{"formula": "ScCrN2", "sg": "R-3m", "xc": "r²SCAN", "ferromagnetic stabilization energy at fixed geometry [meV per magnetic atom]": -154.7, "change in the magnetic energy difference (antiparallel minus parallel) per 1% volume increase [meV per magnetic atom]": 6.13, "relative volume excess of the ferromagnetic state over the antiparallel spin state [%]": 1.02, "ratio of local moment magnitudes in the ferromagnetic state to those in the antiferromagnetic state": 1.04, "absolute change in the FM–AFM energy difference for a 1% volume increase [meV per magnetic atom]": 6.13, "magnitude of the volume change needed to make the two magnetic orders degenerate [%]": 22.4}
{"formula": "V2O3", "sg": "Ia-3", "expt.": "V2O3 (R-3c): cohesive energy 6.2 eV per atom (heat of atomization of crystalline solid); V2O3 (corundum, R-3c): density 4.87 g/cm³ (given as specific gravity)", "xc": "r²SCAN", "density ρ [g/cm³]": 4.86, "decomposition energy ΔEd (compound minus competing phases) [meV atom⁻¹]": 24, "atomization energy per atom [eV/atom]": 6.19, "DOS(EF) [per eV per atom]": 0.56}
{"formula": "Cs4I3Cl", "sg": "P4/mmm", "xc": "the RPA on the volume (on PBEsol's orbitals)", "equilibrium volume V0 within the random phase approximation (RPA) [Å³/atom]": 43.51}
{"formula": "CuGd3O6", "sg": "C2/m", "xc": "r²SCAN", "theoretical lowest direct bandgap [eV]": 1.13}
{"formula": "VCaBaO4", "sg": "P4/nmm", "xc": "r2SCAN+U", "maximum local moment m_max [μ_B]": 0.75, "μ_0M_s [T]": 0.00, "lowest energy among non-FM spin configurations, referenced to FM [meV per magnetic atom]": -61}
{"formula": "Ba2GeP2", "sg": "P21/c", "xc": "HSE", "theoretical lowest direct bandgap [eV]": 1.18}
{"formula": "LuScCm2O6", "sg": "P21/c", "xc": "r²SCAN", "cell volume per atom [Å³/atom]": 13.4}
{"formula": "MnBaF6", "sg": "R-3m", "xc": "GGA-PBE", "maximum local moment m_max [μ_B]": 2.38, "μ_0M_s [T]": 0.00, "lowest energy among non-FM spin configurations, referenced to FM [meV per magnetic atom]": -1}
{"formula": "HgVCl3", "sg": "Cmcm", "xc": "r2SCAN+U+rVV10", "theoretical lowest direct bandgap [eV]": 0.29}
{"formula": "Mn3P4", "sg": "C2/m", "xc": "r²SCAN", "maximum local moment m_max [μ_B]": 2.44, "μ_0M_s [T]": 0.00, "spin polarization ratio at the Fermi energy (absolute value) [%]": 0.0, "lowest energy among non-FM spin configurations, referenced to FM [meV per magnetic atom]": -45}
{"formula": "MnScSb2", "sg": "P-3m1", "xc": "r²SCAN", "ΔEf [eV/atom]": -0.63}
{"formula": "GaWV4C4", "sg": "P-6m2", "case": "nonmagnetic calculation", "xc": "r²SCAN", "modulus of rigidity [GPa]": 193, "modulus of elasticity in tension [GPa]": 463}